{"formula": "amorphous SiO2 surface with an OH density of 4.1 nm⁻²", "case": "H2 adsorbed on a full inhibitor layer of butanoic acid (bound by nPrCOOH + OH* → C4H7O2* + H2O; 3.4 per nm²), supercell area 1.45 nm², p_gas = 10 Pa", "xc": "transition-state theory on ωB97M-V//r2SCAN+rVV10", "remark": "r2SCAN+rVV10 missed its lab check on layers' densities and losses; one patch of a glass that a learned potential made; the slab has a lower form", "log10(equilibrium coverage) of the molecularly adsorbed species at 250 °C, as a fraction of sites and with reactions neglected": -7.2}